{"compound": "Sc3Y2Al3N8", "space_group": "#8", "system": "(010) plane strained biaxially by -1.6%", "method": "DFT-PBE", "electron effective mass [mₑ]": 0.41}
{"compound": "PbSi3C4", "space_group": "#215", "method": "PBE+D3(BJ)", "electron effective mass [mₑ]": 0.57}
{"compound": "Sc4AsN3", "space_group": "Cm", "method": "DFT-PBEsol", "electron effective mass [mₑ]": 0.83}
{"compound": "TiSnS4", "space_group": "#156", "method": "DFT-PBEsol", "electron effective mass [mₑ]": 0.75}